DFT results

We ran r2SCAN on r2SCAN+rVV10 geometries on an O atom (bonded to H and C, and to Hf of the surface; donating an H bond to O) of intact adsorbed acetic acid on pristine monoclinic HfO₂(001) (coverage 0.95 per nm²) (remark: the surface is metastable, as it has a lower form; at best metastable, as a reacted form is lower; a bond of the surface opens) and found that its atoms-in-molecules (AIM) charge on O in the ground state is -1.22 e, its atoms-in-molecules (AIM) charge on O with the core vacancy present and its charge counted is -0.94 e and its number of electrons gained by the adsorbate on core-hole formation from Bader analysis, which overestimates the charge transfer is 0.28.

We ran rev-vdW-DF2 on the reaction Rh(CH2CHCHCH2)* + O* → Rh(CH2CHCCH2)* + OH* on Rh(211) and found that its C-H separation at the saddle point for the dissociating bond is 1.46 angstrom, its H-O bond length in the transition state (forming bond) is 1.18 angstrom, its TS imaginary mode frequency with a frozen slab (absolute value) is 1317 cm⁻¹, its q_ads(TS), net Bader charge is -0.66 e and its zero-point energy correction to the forward activation energy is -0.20 eV.

We ran HSE06 on r2SCAN geometries (VASP) on B on Ge's site at the extrinsic stacking fault on (111) in Ge (Fd3̄m, cubic) (charge -1, relative to its site in the bulk) (remark: not checked against measurements) and found that its E_site at d = 1.2 Å from the fault center (cubic layer) is 0.021 eV, its site energy at 2.0 Å from the fault center (hexagonal stacking) is 0.064 eV and its E_site at d = 5.3 Å from the fault center (cubic layer) is 0.017 eV.

When the reaction Al* + 3 F* + 3 SiI4(g) → Al vacancy + AlI3(g) + 3 SiFI3(g) at a top Al atom (originally bonded to 5 F) on non-crystalline AlF₃ (1.39 nm² cell) is calculated with r2SCAN+rVV10 (remark: this method missed its lab check on which materials etch; one site of one small amorphous model), the energy of the overall reaction per atom removed is 3.63 eV.

When the reaction Si(nPr)Cl3 → Si(nPr)Cl2* + Cl* (Si(nPr)Cl3 = trichloro(propyl)silane) on amorphous Al₂O₃ surface bearing 7.2 OH groups per nm² (1.11 nm² cell) is calculated with r2SCAN+rVV10 (remark: not checked against measurements; one patch of a glass that a learned potential made; the slab has a lower form), the reaction energy before product desorption, relative to the separated reactants is -0.48 eV.

We ran DFT (r2SCAN) on interstitial H in TiSi2 (Cmcm) (under 1 bar of H2, if no compound forms) (remark: not checked against measurements) and found that its log₁₀ solubility of H (H/host atomic ratio) at 100 °C is -19.0, its log₁₀ solubility of H (H/host atomic ratio) at 400 °C is -12.0 and its log₁₀ solubility of H (H/host atomic ratio) at 800 °C is -8.8.

We ran HSE06+rVV10 on r2SCAN+rVV10 geometries on free-standing monolayer 1H-MoS₂ with a 21.8°, S-S-bonded 5-7 tilt boundary and one adsorbed Au atom (remark: the same calculation in r2SCAN+rVV10 missed its lab check) and found that its E_sheet + E_free atom − E_sheet+atom at the most stable site is 1.88 eV, its transition-state energy for penetration relative to the free atom is -0.74 eV, its most favorable site energy, adatom on the perfect sheet as reference is -1.08 eV and its relative energy of the pass-through transition state (zero: adatom on pristine sheet) is 0.06 eV.

We ran ωB97X-D3(BJ) on gaseous LaCl⁻ (doublet, anion of: lanthanum monochloride) and found that its vibrational zero-point energy is 0.018 eV and its harmonic wavenumber (ω_e) is 289 cm⁻¹.

We ran ωB97M-V//PBE0-D3(BJ) on the gas-phase reaction TiCl3(NEt2) → TiHCl3 + EtN=CHMe (remark: not checked against measurements; the saddle lies below the separated products) and found that its enthalpy of activation, ΔH‡, at T = 298 K for one step is 189.3 kJ/mol, its single-step barrier height in Gibbs free energy at 298 K and 1 bar is 193 kJ/mol, its single-step barrier height in Gibbs free energy at 500 K and 1 bar is 194 kJ/mol and its single-step barrier height in Gibbs free energy at 700 K and 1 bar is 195 kJ/mol.

We ran TASK on an O vacancy with added NH near the interface of amorphous Al₂O₃ on amorphous InGaZnO₄ (0.7 Å into the amorphous InGaZnO4 from interface 2) (remark: one site in one model; one charge is only metastable; the glass itself may hold the carrier; the passivant doesn't stay bonded at the defect; includes a wider rearrangement of the stack; an unsure charge correction; the same calculation in HSE06 missed its lab check) and found that its +4/+3 trap level above the valence band edge of amorphous InGaZnO₄ is -0.88 eV, its +4/+2 trap level above the valence band edge of amorphous InGaZnO₄ is -0.59 eV and its +3/+2 trap level above the valence band edge of amorphous InGaZnO₄ is -0.30 eV.

When a C atom (in C7H11HfO2; bonded to 3 H and C) of the adsorbed product of the step O-Hf(MeCp)2(OMe)* + H2O → O-Hf(MeCp)(OH)(OMe)* + MeCpH (earlier: Hf(MeCp)2Me(OMe) binds at O-H and loses Me as CH4) on α-cristobalite SiO2(101) with 4.9 single silanols per nm² (coverage 0.61 per nm²) is calculated with r2SCAN ΔSCF on r2SCAN+rVV10 geometries (remark: its lab check passed, but had no case like this; the product may have lower forms), the E_B(C 1s) (adsorbate-free surface E_vac = 0, calibrated to one experimental line) is 290.65 eV.

When interstitial N in rutile MgF2 (P42/mnm) is calculated with DFT (r2SCAN) (remark: this charge state isn't settled), the shortest N–F bond length, q = +2 is 1.40 angstrom.

We ran PBEsol on r2SCAN geometries on a molybdenum atom occupying a cobalt lattice site (MoCo) in CoSi₂ (Fm3̄m, cubic) (remark: not checked against measurements) and found that its heat of solution of molybdenum (references: bulk Mo and bulk Co) is 2.89 eV.

When an isolated pair of neutral Ca and In atoms (lowest electronic state found, relative to the separate atoms) is calculated with scalar-relativistic CCSD(T) (remark: not checked against measurements), the interatomic potential energy U(r) at r = 2.2 Å is 2.563 eV, the interatomic potential energy U(r) at r = 2.4 Å is 1.292 eV, the interatomic potential energy U(r) at r = 2.6 Å is 0.533 eV and the interatomic potential energy U(r) at r = 2.8 Å is 0.008 eV.

When the reaction [C4H9S]* + MoO2Br2 → Br* + [C4H9S]MoO2Br* at a full inhibitor layer of butanethiol (bound by BuSH → C4H9S* + ½ H2; 5.6 per nm²), less one molecule per cell, on TiN (100), bare (1.78 nm² cell) is calculated with rev-vdW-DF2//r2SCAN+rVV10 (remark: not checked against measurements; a higher saddle may lie on the way; from a constrained structure, not a true saddle; the reference layer relaxed to a lower form; the top may be a constrained point on the way into the layer), the E_TS relative to the separated reactants is 0.26 eV.

We ran rev-vdW-DF2 on cyclo[CCHCHCHCH] adsorbed on Al-terminated γ-TiAl(110) (remark: this method missed its lab check) and found that its reaction energy of formation from gaseous CH₄ and gaseous H₂ is 5.81 eV.

We ran DFT (r2SCAN) on the indium interstitial (Inᵢ) in hexagonal La₂O₃ (P3̄m1, trigonal) (in the lowest form on its migration path) (remark: a rival form or path lies close; not checked against measurements) and found that its trace of the relaxation volume tensor for q = +1, E_F at the VBM is 25.0 Å³ and its charge-state +1 relaxation volume, Fermi level pinned to the conduction band edge is 25.2 Å³.

We ran rev-vdW-DF2 on r2SCAN+rVV10 geometries on the reaction Si-O + H2O → Si-OH + H-O of one molecule with one Si-O bond in non-crystalline Hf₂Si₂O₅N₂ (at one 1.59 Å bond picked as typical, with the attacked Si bonded to 4 O, and the leaving O to 1 Si and 1 Hf at an angle of 129° to the bond) (remark: barely checked against measurements; a learned potential made the glass; probably about 0.2 eV too low, to judge by coupled cluster on molecules; the search is unsure in glasses with a metal; the attacked bond doesn't fully break) and found that its E_TS (vs. free gas + empty glass) is 2.01 eV.

We ran PBE0-D3(BJ)//ωB97X-D3(BJ) on the gas-phase dissociation Ru(EtCp)Et(CO)2 → RuEt(CO)2 + EtCp (remark: not checked against measurements) and found that its bond dissociation energy (BDE) at 0 K is 3.63 eV.

When polar orthorhombic (Pca21) HfO2 with uncompensated vacancies on 1.56% of the O sites ((001) film at -2% biaxial strain, Hf32O63 cell, lowest unconstrained path found for polarization reversal in 32 formula units) is calculated with r2SCAN+rVV10, the transition-state volume per cation is 32.25 Å³ and the calculated VBM–CBM gap (at the transition state) is 2.17 eV.

When the reaction Si-H* + AcOH → Si-OAc* + H2 (AcOH = acetic acid) on H-passivated Si(100)-2×1 with each dimer atom bonded to one H (1.18 nm² cell) is calculated with HSE06-D3(BJ)//r2SCAN+rVV10 (remark: not checked against measurements), the reaction energy before product desorption, relative to the separated reactants is -0.69 eV, the ΔE_rxn (separated reactants → separated products) is -0.61 eV and the energy of desorption of the volatile product is 0.07 eV.

When the gas-phase ion-pair formation e⁻ + As2 → As⁺ + As⁻ + e⁻ (parent molecule: diarsenic) is calculated with PBE0-D3(BJ)//ωB97X-D3(BJ) (remark: not checked against measurements; an atom's spin-orbit lowering may be too small), the thermochemical threshold at 0 K is 12.75 eV.

We ran DFT (r2SCAN) on WRh₃ (P6₃/mmc, hexagonal) (remark: not checked against measurements) and found that its ballistic conductance per unit area across the (0001) plane is 0.782 ×10¹⁵ S/m², its ballistic conductance per unit area across the (101̄0) plane is 0.638 ×10¹⁵ S/m², its ballistic conductance per unit area across the (112̄0) plane is 0.631 ×10¹⁵ S/m², its ballistic conductance per unit area across the (101̄1) plane is 0.790 ×10¹⁵ S/m² and its direction-averaged specific Sharvin conductance is 0.735 ×10¹⁵ S/m².

When a surface Mo atom (bonded to 3 N; 0.3 Å below the surface's top heavy atom; one of 8 alike) of bare β-Mo2N(001) is calculated with r2SCAN ΔSCF on r2SCAN+rVV10 geometries (remark: its lab check passed, but had no case like this), the Mo 3d5/2 relative binding energy (substrate line set to zero) is -0.07 eV, the Mo 3d5/2 BE shift from the substrate line (initial-state part only) is -0.06 eV and the final-state (screening) contribution to the Mo 3d5/2 binding energy shift from the substrate line is -0.01 eV.